Simulation summary

Al3InAs3Sb (R3m), As(i)⁰ defect, 32-atom host supercell, chemical potentials taken from the elemental phases by optPBE-vdW => formation energy 2.83 eV
ordered In0.375Ga0.625P (Cm), P(Ga)⁰ defect (site 2 of 5), 48-atom host supercell, chemical potentials taken from the elemental phases by GGA-PBEsol => formation energy 2.56 eV
Ti2Te (I4/mmm), neutral H interstitial, 27-atom cell, Ti-rich by r2SCAN+SOC (remark: doubtful: it includes the strain energy of another functional's geometry) => formation energy -0.26 eV
RuPtZnAl (F-43m), neutral Zn-on-Ru antisite, 32-atom cell, from the pure elements by HSE (remark: doubtful: it includes the strain energy of another functional's geometry) => formation energy 0.48 eV